DFT results

porous organosilicate glass (SiCOH) with a CH3:Si ratio of 2:3 (Si₂₇C₁₈O₄₅H₅₄ model), reaction Si-CH3 + H2O → Si-OH + CH4 of one molecule with one Si-CH3 bond, lowest value found among bonds of this type / r2SCAN on r2SCAN+rVV10 geometries (remark: the same calculation in r2SCAN+rVV10 missed its lab check on reaction energies; the glass is a bond-switching model) / energy change on reaction (starting from the free gas and the empty glass, by-product lost to the gas phase, negative if energetically favoured): -1.36 eV
TiSi₂ (titanium disilicide) (Fddd), phosphorus trapped by the silicon vacancy / PBEsol on rescaled r2SCAN geometries (remark: not checked against measurements; a lower, broken-up form of the interstitial isn't counted) / log₁₀ c_v for 50% P trapping at 100 °C (c_v in vacancies per host atom): -75.9 / log₁₀ c_v for 50% P trapping at 400 °C (c_v in vacancies per host atom): -41.8 / log₁₀ c_v for 50% P trapping at 800 °C (c_v in vacancies per host atom): -26.1